DFT results

We ran DFT-HSE06 on NbNiTe5 [Cmcm] and found that its calculated fundamental gap including spin–orbit effects is 0.00 eV.